Formula & Symmetry & Case & Functional & Calculated minimum direct energy gap [eV] \\
\hline
C3H5N9 & P-1 & +2% biaxial strain in the (001) plane & r2SCAN+D3(BJ) & 3.698 \\